{"compound": "LiScSn2O6 (lithium scandium tin oxide)", "space_group": "R3, No. 146", "method": "HSE06", "theoretical VBM–CBM gap [eV]": 4.43}
{"compound": "ScTiIr", "space_group": "P-62m", "method": "PBEsol", "theoretical VBM–CBM gap [eV]": 0.00}
{"compound": "CdZn2S3 (cadmium zinc sulfide)", "space_group": "P31m, No. 157", "method": "PBEsol", "theoretical VBM–CBM gap [eV]": 1.60}
{"compound": "ordered Mg0.5Zn0.5Cl2", "space_group": "I-4, No. 82", "method": "DD-r2SCANH", "theoretical VBM–CBM gap [eV]": 8.49}
{"compound": "CdSe (cadmium selenide)", "space_group": "R3m, No. 160", "system": "at the lattice parameters of CdS", "experiment": "unstrained CdSe (wurtzite, P63mc): band gap 1.73 eV (at Γ)", "method": "PBEsol", "theoretical VBM–CBM gap [eV]": 0.75}
{"compound": "SrAgGe3 (strontium silver germanide)", "space_group": "I4mm, No. 107", "method": "r2SCAN-L", "theoretical VBM–CBM gap [eV]": 0.00}
{"compound": "SnS", "space_group": "Cmc21", "system": "-4.5% biaxial strain in the (001) plane", "experiment": "unstrained SnS (phase not stated): band gap 1.11 eV (single crystal, 77 K, indirect, infrared transmission)", "method": "r2SCANh", "theoretical VBM–CBM gap [eV]": 1.48}
{"compound": "K2TaNbO6 (potassium tantalum niobium oxide)", "space_group": "Imm2, No. 44", "experiment": "KTa0.5Nb0.5O3 (alloy): band gap 3.6 eV", "method": "SOGGA", "theoretical VBM–CBM gap [eV]": 2.01}
{"compound": "half-Heusler TiIrAs", "method": "PBEsol+DMFT", "theoretical VBM–CBM gap [eV]": 0.79}
{"compound": "Pb3HgSe2Te2", "space_group": "R3m, No. 160", "method": "HSE06", "theoretical VBM–CBM gap [eV]": 0.96}
{"compound": "ZnCdSn2P3As", "space_group": "P1, No. 1", "system": "biaxially strained by +2% in the (001) plane, cell otherwise fixed", "method": "HSE06", "theoretical VBM–CBM gap [eV]": 0.91}
{"compound": "ordered Zn0.5Hg0.5Te", "space_group": "Pmn2_1, No. 31", "system": "at 1 gigapascals", "method": "HSE06", "theoretical VBM–CBM gap [eV]": 0.94}